Calculated properties

Q: What does PET-OMat-S (machine-learned potential) give for NaLa2TlSe4 [P2/m]?
A: The volume is 31 Å³ per atom.

Task: estimate the r²SCAN result for Co2Sn3 [P63/mmc].
Answer: volume 18 Å³ per atom

Task: estimate the r²SCAN result for Al3RhSn2Y3 [P-62m].
Answer: volume 22 Å³ per atom

Q: What does GGA-PBEsol give for NbNi2Rh [Pmmn]?
A: The volume is 13 Å³ per atom.